cubic TiMoTc2 [Fm-3m] by r2SCAN → shear modulus 128 GPa, E-modulus 331 GPa
rhombohedral NaSc3S4 [R-3m] by PBEsol → shear modulus 42 GPa, E-modulus 107 GPa
tetragonal Zn2AlPN4 [I-4] by r2SCAN → shear modulus 116 GPa, E-modulus 293 GPa
rhombohedral Fe3Co3Ni2 [R-3m] by r2SCAN → shear modulus 87 GPa, E-modulus 228 GPa
orthorhombic FeNbO4 (iron(III) niobate) [P21212] by r²SCAN+U → shear modulus 78 GPa, E-modulus 208 GPa
triclinic K2BaNi3O6 [P-1] by r²SCAN+U → shear modulus 26 GPa, E-modulus 68 GPa
orthorhombic KBa2HfTe5 [Cmcm] by r²SCAN+rVV10 → shear modulus 17 GPa, E-modulus 43 GPa
tetragonal Rb16PdGe7Cl46 [I4/mmm] by r²SCAN+rVV10 → shear modulus 10 GPa, E-modulus 26 GPa
monoclinic Na3Se4 [Pm] by r²SCAN+rVV10 → shear modulus 10 GPa, E-modulus 27 GPa
Sr4Ga8Ge15 [I-42m] by r²SCAN+rVV10 → shear modulus 43 GPa, E-modulus 106 GPa
PtSn4 [Ccce] by r2SCAN → shear modulus 36 GPa, E-modulus 92 GPa
monoclinic Pb8Ti8O23 [Pm] by r²SCAN+U → shear modulus 37 GPa, E-modulus 93 GPa
Mg6ZnC3 [Ia-3] by r2SCAN → shear modulus 29 GPa, E-modulus 77 GPa
CuBe [R-3m] by PBEsol → shear modulus 92 GPa, E-modulus 228 GPa
hexagonal Mo3Tc2Si3 [P63/mcm] by r2SCAN → shear modulus 125 GPa, E-modulus 324 GPa
TiBeSi [P63/mmc] by r2SCAN → shear modulus 110 GPa, E-modulus 262 GPa